First-principles data

A $\mathrm{Vac_{Pt}}$[0] center (site 3 of 4) in V$_2$Pt$_9$Zn (P4/mmm) (pure-element reservoirs, 48-atom supercell) was studied in r2SCAN, where its defect formation energy equals 1.72 eV. A $\mathrm{V_{La}}$[0] center in LaZrGe (P4/nmm) (pure-element reservoirs, 24-atom supercell) was studied in PBEsol, where its defect formation energy equals 3.03 eV. Within OFR2, a neutral Au vacancy in Ta3Au (P4/mmm) (32-atom cell, Ta-rich) (remark: doubtful: it includes the strain energy of another functional's geometry) is found to have a defect formation energy of 2.34 eV. A neutral Te vacancy (next to 2 Cd and 2 Hg) in MgCd2HgTe4 (Amm2) (32-atom cell, from the pure elements) was studied in PBEsol, where its defect formation energy equals 1.81 eV. A $\mathrm{S_{Se}}$[0] center in ordered SnS$_{0.5}$Se$_{0.5}$ (R3m) (pure-element reservoirs, 28-atom supercell) was studied in r2SCAN+rVV10 (remark: doubtful: it includes the strain energy of another functional's geometry), where its defect formation energy equals -0.06 eV. Within MACE-MPA-0 (machine-learned potential), a $\mathrm{V_{Pd}}$[0] center in PtPdSi (P4/nmm) (pure-element reservoirs, 24-atom supercell) is found to have a defect formation energy of 1.48 eV. A $\mathrm{V_{Bi}}$[0] center (site 2 of 3) in Cs$_4$TlBi$_3$ (Pmm2) (pure-element reservoirs, 32-atom supercell) was studied in PET-OMat-S (machine-learned potential), where its defect formation energy equals 1.08 eV. Within revTPSS, a $\mathrm{V_{Si}}$[0] center (site 5 of 5) in ordered RuGe$_{0.125}$Si$_{0.875}$ (P4/mmm) (pure-element reservoirs, 32-atom supercell) (remark: doubtful: it includes the strain energy of another functional's geometry) is found to have a defect formation energy of 2.10 eV. Within optB88-vdW, a $\mathrm{Mg_{Ge}}$[0] center (site 1 of 3) in Sr$_2$MgPd$_3$Ge$_4$ (P$\bar{4}$m2) (pure-element reservoirs, 30-atom supercell) (remark: doubtful: it includes the strain energy of another functional's geometry) is found to have a defect formation energy of -0.21 eV. A $\mathrm{V_{Rh}}$[0] center (site 2 of 2) in ScZrRh$_6$ (P4/mmm) (pure-element reservoirs, 32-atom supercell) was studied in HSE06 (remark: doubtful: it includes the strain energy of another functional's geometry), where its defect formation energy equals 2.59 eV. Within rSCAN, a $\mathrm{Rh_{Hf}}$[0] center in HfRhP (P31m) (pure-element reservoirs, 27-atom supercell) (remark: doubtful: it includes the strain energy of another functional's geometry) is found to have a defect formation energy of 2.44 eV. A neutral B interstitial in Ti5Si3 (I4/mcm) (32-atom cell, Si-rich) was studied in PET-OMAD-S (machine-learned potential), where its defect formation energy equals 0.44 eV. A $\mathrm{Vac_{V}}$[0] center (next to 3 C and 3 N) in Nb$_3$V$_2$C$_2$N$_3$ (P3m1) (pure-element reservoirs, 40-atom supercell) was studied in r2SCAN, where its defect formation energy equals 4.19 eV. Within LDA, a $\mathrm{C_{i}}$[0] center in LaRhPdSbAs (P4/nmm) (pure-element reservoirs, 30-atom supercell) (remark: doubtful: it includes the strain energy of another functional's geometry) is found to have a defect formation energy of 2.83 eV. Within MACE-MPA-0 (machine-learned potential), a $\mathrm{V_{Y}}$[0] center (next to 3 Ga, 12 Ni and 1 Y) in Y$_3$Ni$_8$Ga (Cm) (pure-element reservoirs, 36-atom supercell) is found to have a defect formation energy of 1.61 eV. A $\mathrm{Xe_{i}}$[0] center in Sr$_2$PtZn$_7$ (P$\bar{4}$m2) (pure-element reservoirs, 30-atom supercell) was studied in PBEsol, where its defect formation energy equals 6.37 eV. Within SevenNet-0 (machine-learned potential), a $\mathrm{Sb_{Mg}}$[0] center (site 2 of 2) in Mg$_2$ScSbO$_6$ (R3) (pure-element reservoirs, 40-atom supercell) is found to have a defect formation energy of 5.73 eV. A neutral Ni-on-Al antisite (next to 6 Al, 4 Co, 2 Ni and 2 Ru) in Ru2Co3NiAl6 (Pmmm) (24-atom cell, from the pure elements) was studied in r2SCAN (remark: doubtful), where its defect formation energy equals 1.62 eV. A neutral O interstitial in Ir8Pt (I4/mmm) (27-atom cell, Ir-rich) was studied in MACE-MPA-0 (machine-learned potential), where its defect formation energy equals 2.84 eV. Within MACE-MPA-0 (machine-learned potential), a neutral Sr vacancy in SrRuP (P4/nmm) (24-atom cell, from the pure elements) is found to have a defect formation energy of 2.15 eV. A $\mathrm{V_{Rh}}$[0] center in La$_2$RhPtP$_2$ (P3m1) (pure-element reservoirs, 54-atom supercell) was studied in mBEEF (remark: doubtful: it includes the strain energy of another functional's geometry), where its defect formation energy equals 0.91 eV. Within PET-OMat-S (machine-learned potential), a neutral Zn interstitial in MgZn5SeTe5 (P3m1) (36-atom cell, from the pure elements) is found to have a defect formation energy of 1.66 eV. A neutral Sb vacancy in Nb8RhCo2Sb4 (I-42m) (30-atom cell, from the pure elements) was studied in LDA (remark: doubtful: it includes the strain energy of another functional's geometry), where its defect formation energy equals 2.65 eV. A $\mathrm{Ir_{Zn}}$[0] center in Sc$_3$Ir$_2$Zn (P4/mmm) (pure-element reservoirs, 24-atom supercell) was studied in r2SCAN+SOC (remark: doubtful: it includes the strain energy of another functional's geometry), where its defect formation energy equals -1.16 eV.